With r2SCAN, we obtain for Ba2TaOS3 [Immm] a volume-normalised absorption cross-section of a small spherical particle in water over 400–700 nm of 3.4 μm²/μm³ and a volume-normalised absorption cross-section of a small spherical particle in water over 700–1350 nm of 9.6 μm²/μm³. Calculations on La6Mg5Ag [Cmmm, No. 65] with r2SCAN yield a volume-normalised absorption cross-section of a small spherical particle in water over 400–700 nm of 22 μm²/μm³ and a volume-normalised absorption cross-section of a small spherical particle in water over 700–1350 nm of 5.0 μm²/μm³. With r2SCAN, we obtain for Ti3Ir2Pd [P4/mmm, No. 123] a volume-normalised absorption cross-section of a small spherical particle in water over 400–700 nm of 11 μm²/μm³ and a volume-normalised absorption cross-section of a small spherical particle in water over 700–1350 nm of 5.1 μm²/μm³. With r2SCAN, we obtain for Pd2Pt3Au [C2/m] a volume-normalised absorption cross-section of a small spherical particle in water over 400–700 nm of 14 μm²/μm³ and a volume-normalised absorption cross-section of a small spherical particle in water over 700–1350 nm of 2.4 μm²/μm³. With r2SCAN, we obtain for Ti5MoFe4 [P4/mmm, No. 123] a volume-normalised absorption cross-section of a small spherical particle in water over 400–700 nm of 7.8 μm²/μm³ and a volume-normalised absorption cross-section of a small spherical particle in water over 700–1350 nm of 3.4 μm²/μm³. With r2SCAN, we obtain for Sc8InS4 [I4/m] a volume-normalised absorption cross-section of a small spherical particle in water over 400–700 nm of 21 μm²/μm³ and a volume-normalised absorption cross-section of a small spherical particle in water over 700–1350 nm of 8.0 μm²/μm³. Calculations on MgAg4Ga3 [C2/m, No. 12] with r2SCAN yield a volume-normalised absorption cross-section of a small spherical particle in water over 400–700 nm of 9.9 μm²/μm³ and a volume-normalised absorption cross-section of a small spherical particle in water over 700–1350 nm of 2.1 μm²/μm³. Calculations on Mg4NiBi [C2/c, No. 15] with r2SCAN yield a volume-normalised absorption cross-section of a small spherical particle in water over 400–700 nm of 13 μm²/μm³ and a volume-normalised absorption cross-section of a small spherical particle in water over 700–1350 nm of 4.2 μm²/μm³. With r2SCAN, we obtain for Y2ZnGa9 [P4/mmm, No. 123] a volume-normalised absorption cross-section of a small spherical particle in water over 400–700 nm of 6.5 μm²/μm³ and a volume-normalised absorption cross-section of a small spherical particle in water over 700–1350 nm of 2.0 μm²/μm³. Calculations on W2MoCr [P4/mmm, No. 123] with r2SCAN yield a volume-normalised absorption cross-section of a small spherical particle in water over 400–700 nm of 9.3 μm²/μm³ and a volume-normalised absorption cross-section of a small spherical particle in water over 700–1350 nm of 3.9 μm²/μm³. With r2SCAN, we obtain for ZnGaAl3 [P21/m] a volume-normalised absorption cross-section of a small spherical particle in water over 400–700 nm of 2.5 μm²/μm³ and a volume-normalised absorption cross-section of a small spherical particle in water over 700–1350 nm of 0.57 μm²/μm³. Calculations on ScNi2Ag [P4/mmm, No. 123] with r2SCAN yield a volume-normalised absorption cross-section of a small spherical particle in water over 400–700 nm of 11 μm²/μm³ and a volume-normalised absorption cross-section of a small spherical particle in water over 700–1350 nm of 2.3 μm²/μm³. With r2SCAN, we obtain for SrPd3Ag9 [C2/m, No. 12] a volume-normalised absorption cross-section of a small spherical particle in water over 400–700 nm of 29 μm²/μm³ and a volume-normalised absorption cross-section of a small spherical particle in water over 700–1350 nm of 4.5 μm²/μm³. With r2SCAN, we obtain for Zr3Zn2Al4 [C2/m, No. 12] a volume-normalised absorption cross-section of a small spherical particle in water over 400–700 nm of 12 μm²/μm³ and a volume-normalised absorption cross-section of a small spherical particle in water over 700–1350 nm of 5.7 μm²/μm³. With r2SCAN, we obtain for SrNiSi [Pnma, No. 62] a volume-normalised absorption cross-section of a small spherical particle in water over 400–700 nm of 26 μm²/μm³ and a volume-normalised absorption cross-section of a small spherical particle in water over 700–1350 nm of 7.9 μm²/μm³. Calculations on InGa3Bi [C2/m, No. 12] with r2SCAN yield a volume-normalised absorption cross-section of a small spherical particle in water over 400–700 nm of 6.1 μm²/μm³ and a volume-normalised absorption cross-section of a small spherical particle in water over 700–1350 nm of 1.4 μm²/μm³. Calculations on ScHf2N2 [Immm, No. 71] with r2SCAN yield a volume-normalised absorption cross-section of a small spherical particle in water over 400–700 nm of 18 μm²/μm³ and a volume-normalised absorption cross-section of a small spherical particle in water over 700–1350 nm of 9.1 μm²/μm³. Calculations on YMgIn [P6_3/mmc, No. 194] with r2SCAN yield a volume-normalised absorption cross-section of a small spherical particle in water over 400–700 nm of 12 μm²/μm³ and a volume-normalised absorption cross-section of a small spherical particle in water over 700–1350 nm of 3.6 μm²/μm³. Calculations on BiHfSe [P3m1, No. 156] with r²SCAN+rVV10 yield a volume-normalised absorption cross-section of a small spherical particle in water over 400–700 nm of 20 μm²/μm³ and a volume-normalised absorption cross-section of a small spherical particle in water over 700–1350 nm of 3.8 μm²/μm³. Calculations on Ir3Ga [Imm2] with r2SCAN yield a volume-normalised absorption cross-section of a small spherical particle in water over 400–700 nm of 9.5 μm²/μm³ and a volume-normalised absorption cross-section of a small spherical particle in water over 700–1350 nm of 3.4 μm²/μm³. Calculations on Ti3WC4 [I4/mmm, No. 139] with r2SCAN yield a volume-normalised absorption cross-section of a small spherical particle in water over 400–700 nm of 10 μm²/μm³ and a volume-normalised absorption cross-section of a small spherical particle in water over 700–1350 nm of 10 μm²/μm³. With r2SCAN, we obtain for ScPt5 [Cmmm, No. 65] a volume-normalised absorption cross-section of a small spherical particle in water over 400–700 nm of 12 μm²/μm³ and a volume-normalised absorption cross-section of a small spherical particle in water over 700–1350 nm of 4.1 μm²/μm³. Calculations on Mg3RuGa2 [Immm, No. 71] with r2SCAN yield a volume-normalised absorption cross-section of a small spherical particle in water over 400–700 nm of 17 μm²/μm³ and a volume-normalised absorption cross-section of a small spherical particle in water over 700–1350 nm of 6.6 μm²/μm³. With r2SCAN, we obtain for Sr2LaAl9 [R-3m] a volume-normalised absorption cross-section of a small spherical particle in water over 400–700 nm of 12 μm²/μm³ and a volume-normalised absorption cross-section of a small spherical particle in water over 700–1350 nm of 3.6 μm²/μm³.